PBEsol run on ordered Nb₀.₅Ta₀.₅W [P4/mmm, no. 123] finished: orientationally averaged ρλ figure of merit = 6.644 10⁻¹⁶ Ω m², basal-plane resistivity scaling figure of merit (ρ_0λ) = 6.687 10⁻¹⁶ Ω m², product of resistivity and electron mean free path along the c direction = 6.561 10⁻¹⁶ Ω m², Poisson's ratio (Voigt–Reuss–Hill average) = 0.353, longitudinal sound velocity v_l (polycrystalline) = 4.798 km s⁻¹, transverse sound velocity v_t of the polycrystalline aggregate = 2.284 km s⁻¹
PBE run on CoNi2Fe2 [I4/mmm] finished: orientationally averaged ρλ figure of merit = 9.810 10⁻¹⁶ Ω m², basal-plane resistivity scaling figure of merit (ρ_0λ) = 9.222 10⁻¹⁶ Ω m², product of resistivity and electron mean free path along the c direction = 11.25 10⁻¹⁶ Ω m²